Simulation summary

Within rev-vdW-DF2, orthorhombic TaMo3Se8 (space group Pmm2, #25) is found to have a formation energy of -0.71 eV/atom.
Within GGA-PBEsol, a neutral hafnium-on-gallium antisite in hexagonal Hf6ZnGa2 (space group P-62m, #189) (pure-element reservoirs, 27-atom supercell) is found to have an E_f of 1.47 eV.